At the DFT-r2SCAN level, Y3Mg2Ni2 (Cmmm) shows a field gradient Vzz (Mg) of -0.68 ×10²¹ V/m², a field gradient's asymmetry (Mg) of 0.22, a quadrupole coupling size (Mg) of 3.27 MHz and a highest NQR line (Mg) of 0.973 MHz. According to DFT-r2SCAN, corundum-type Mg4Nb2O9 has an electron polaron mass of 3.7 m_e.